{"formula": "PbP7", "sg": "P2_1/c", "xc": "r2SCAN", "bulk modulus [GPa]": 34}
{"formula": "Ca4Mg3Al", "sg": "P4/mmm", "xc": "r2SCAN", "bulk modulus [GPa]": 29}
{"formula": "FeSi4P4", "sg": "P1", "xc": "r2SCAN", "bulk modulus [GPa]": 120}
{"formula": "MgNi3Si2", "sg": "P6/mmm", "xc": "r2SCAN", "bulk modulus [GPa]": 159}
{"formula": "CaZnTi2O6", "sg": "C2/c", "xc": "r2SCAN", "bulk modulus [GPa]": 88}
{"formula": "HgSc2S4", "sg": "Fd-3m", "xc": "r2SCAN", "bulk modulus [GPa]": 76}
{"formula": "Na2UTeO7", "sg": "Ama2", "xc": "r2SCAN", "bulk modulus [GPa]": 85}
{"formula": "Zn2VO(PO4)2", "sg": "I4cm", "xc": "r²SCAN+U", "bulk modulus [GPa]": 79}
{"formula": "Ta3RhAl2C", "sg": "Fd-3m", "xc": "r2SCAN", "bulk modulus [GPa]": 234}
{"formula": "BaSrPtZn", "sg": "R3m", "xc": "r²SCAN+rVV10", "bulk modulus [GPa]": 25}
{"formula": "Ti4Co2In5", "sg": "P2/m", "xc": "r2SCAN", "bulk modulus [GPa]": 103}
{"formula": "ScZr2Rh", "sg": "P4mm", "xc": "r2SCAN", "bulk modulus [GPa]": 104}